[r2SCAN+U] Cs4Mn3Br12 (cesium manganese bromide) [Cmmm, no. 65]: volume per atom = 33.4 Å^3/atom
[r2SCAN+rVV10] CdAs (cadmium arsenide) [P42/mnm, no. 136]: modulus of elasticity in shear = 21 GPa, Young's modulus = 56 GPa
[r2SCAN meta-GGA] KPd2As2 (potassium palladium arsenide) [I4/mmm, no. 139]: modulus of elasticity in shear = 18 GPa, Young's modulus = 44 GPa
[DFT-LDA] Th3Fe intermetallic [Pnma, no. 62]: formation enthalpy = -0.09 eV/atom
[HSEsol] TlSi2BTe6 [P1, no. 1]: volume per atom = 29.9 Å^3/atom
[r2SCAN+U+rVV10] Cr2VF6 (chromium vanadium fluoride) [P42/mnm, no. 136]: volume per atom = 12.9 Å^3/atom
[r2SCAN+U] Fe3O2F5 [Cmmm, no. 65]: formation enthalpy = -2.24 eV/atom
[r2SCAN meta-GGA] YRu2P2 (yttrium ruthenium phosphide) [I4/mmm, no. 139]: bulk modulus B_0 = 171 GPa
[HSE06 hybrid DFT] L-SbOF: computed energy gap = 4.18 eV
[the learned potential PET-MAD, at its own relaxed structure and not DFT's] Cs4Na2Os2O11 [Amm2]: MLFF-relaxed volume = 17.82 Å^3/atom, energy of formation from structural optimisation using only a machine-learning force field = -1.518 eV/atom, energy relative to competing phases after MLIP-only relaxation = -43 meV per atom
[r2SCAN+rVV10] RbTi(CO3)2 [R-3m, no. 166]: volume per atom = 12.5 Å^3/atom
[r2SCAN+rVV10] Rb2CeBr6 [Fm-3m]: magnetization M = 0.00 μB/atom
[r2SCAN meta-GGA] Na6Mn5Te8 (sodium manganese telluride) [Cm, no. 8]: volume per atom = 30.0 Å^3/atom
[r2SCAN+U] Ni2MnO4 (nickel manganese oxide) [C2/m, no. 12]: volume per atom = 9.9 Å^3/atom
[r2SCAN meta-GGA] Ca3(CN2)Te2 [C2/m, no. 12]: ρ = 3.65 g/cc, energy relative to the most stable decomposition products = 56 meV per atom, cohesion energy = 4.92 eV/atom
[r2SCAN+rVV10] Th2N2Te [I4/mmm]: ρ = 9.42 g/cc, energy relative to the most stable decomposition products = -360 meV per atom, cohesion energy = 7.08 eV/atom; vs experimental value: density = 9.44 g/cm³ (U2N2Sb type, X-ray density, X-ray diffraction)